When a Hf-for-Si substitution in beta-silicon nitride (q = -2) is calculated with hybrid DFT (HSE06) (remark: its small supercell probably lowers the symmetry), the d(Hf–N) for the 2 closest N atoms is 1.99 angstrom, the k<sub>stretch</sub>(Hf–N) for the 2 nearest N atoms is 17.1 eV/Å², the Hf–N distance (3rd nearest N atom) is 2.03 angstrom, the Hf–N stretching force constant for the 3rd nearest N atom is 16.6 eV/Å², the interatomic distance r(Hf–N) to the 4th closest N atom is 2.09 angstrom and the k<sub>stretch</sub>(Hf–N) for the 4th nearest N is 11.0 eV/Å².
We ran hybrid DFT (HSE06) on F_Se in free-standing monolayer 2H-WSe<sub>2</sub> under 2% biaxial tensile strain (remark: such values missed their lab check) and found that its (+1/0) defect level above the top of the valence band is 0.77 eV, its (+1/0) defect level below the bottom of the conduction band is 1.02 eV and its Fermi-level position of the +1/0 charge-state transition, with the vacuum level as zero is -4.79 eV.
We ran LAK on r2SCAN geometries on an In atom (bonded to 5 O; 3.00 Å from the defect) at an O vacancy holding one H (charge -1; as H on metal; the missing O was bonded to 1 In and 2 Ga; nearest metals Ga at 1.9 Å, Ga at 2.0 Å, In at 2.3 Å, In at 3.0 Å and Zn at 3.5 Å) in amorphous mixed oxide of indium, gallium and zinc in the atomic proportions 2:1:1 (remark: such values missed their lab check, which had only other elements; a learned potential made the glass; it may ionize in a larger cell; metals trap two of the electrons, and in HSE06 such forms are almost never as stable as charge +1) and found that its ¹¹⁵In nuclear quadrupole coupling constant (C_Q) is 158 MHz.
When the reaction Si-O + HCl → Si-Cl + H-O of one molecule with one Si-O bond in borosilicate glass (Si<sub>30</sub>B<sub>8</sub>O<sub>72</sub> model, Si:B = 15:4) (before the molecule arrives, at one 1.62 Å bond selected for its low-energy transition state, attacked Si coordinated to 4 O, leaving O to 2 Si at 127° to that bond) is calculated with r2SCAN+rVV10 (remark: the glass is a bond-switching model), the QTAIM charge of the attacked Si center is 3.26 e and the net atomic charge of the leaving O from Bader analysis is -1.62 e.
We ran r2SCAN+rVV10 on the reaction SiH3* → SiH2* + H* (decomposition of an adsorbed fragment; the group's H moves to a surface C atom that is two bonds from its site) at two neighbouring top atoms (C-SiH3 and bare C) on otherwise H-covered diamond(111) (slab area 0.88 nm² per cell) (remark: charges from the smooth valence density) and found that its q<sub>Bader</sub>(reacting C) at the TS is -0.09 e, its q<sub>Bader</sub>(reacting Si) at the TS is 2.27 e and its q<sub>Bader</sub>(reacting H) at the TS is -0.34 e.
We ran LAK on r2SCAN geometries on an O atom (bonded to 1 In, 1 Ga and 1 Zn at 1.82 to 2.08 Å) in amorphous In-Ga-Zn oxide (In:Ga:Zn = 2:3:1) (defect-free, quenched sample 8) (remark: such values missed their lab check; a learned potential made the glass) and found that its ¹⁷O quadrupolar coupling constant C_Q is 5.06 MHz.
We ran r2SCAN+rVV10 on the reaction Si-O + H2 → Si-H + H-O of one molecule with one Si-O bond in Al<sub>2</sub>SiO<sub>5</sub> (amorphous) (for a representative 1.62 Å bond between the Si under attack (bound to 5 O) and the leaving-group O (bound to 1 Si and 2 Al, at 93° and 132° to the bond)) (remark: not checked against measurements; a learned potential made the glass; the search is unsure in glasses with a metal) and found that its energy of the unreacted molecule adjacent to the bond vs. the isolated molecule and guest-free glass is 0.21 eV.
We ran LAK on r2SCAN geometries on a Ga atom (bonded to 4 O at 1.83 to 1.87 Å) (the highest in coupling of 3 such) in a-Ga-Zn-O (cation ratio Ga:Zn = 2:1) (melt-quench model no. 6, without defects) (remark: such values missed their lab check; a learned potential made the glass) and found that its ⁷¹Ga quadrupolar coupling constant C_Q is 7.3 MHz.